BaMg2P2 (P-3m1), +2.25% biaxial strain in the (0001) plane, other dimensions held / PET-OMat-S+D3(BJ) (machine-learned potential) / energy relative to the unstrained cell 9.790 meV/atom / mean in-plane stress, positive in tension 2.687 GPa
CdPbO2 (P4/nmm) / r2SCAN+rVV10 / formation energy -1.1 eV per atom
Al6N5As (Cm) / optB86b-vdW / density of states within about 0.4 eV of the Fermi level 0.028 states/eV per atom
Ge11Si (P3m1) / PBE / formation energy 0.0 eV per atom
InAl5N6 (Cm) / PBEsol (remark: doubtful) / hole mass (harmonic mean over directions) 0.880 m_e
ZrTiSiGe (Pm) / PET-OMAD-S (machine-learned potential) / shear modulus (Hill average) 81.14 GPa / Young's modulus (Hill average) 202.2 GPa / Poisson's ratio (Hill average) 0.246 / longitudinal speed of sound in a polycrystal 6.317 km/s / transverse speed of sound in a polycrystal 3.666 km/s / elastic Debye temperature 475.8 K
ordered TiSi0.5Ge0.5 (Pmmm), +3% shear strain between [010] and [001] / PBEsol / mean distance to the nearest neighbour 2.616 Å / shortest distance from Ti to its first shell of neighbours 2.616 Å / longest distance from Ti to its first shell of neighbours 2.919 Å
LaIr2 (Fd-3m), +2.4% uniaxial strain along [110] / SevenNet-l3i5 (machine-learned potential) / energy relative to the unstrained cell 4.606 meV/atom / uniaxial stress, positive in tension 3.119 GPa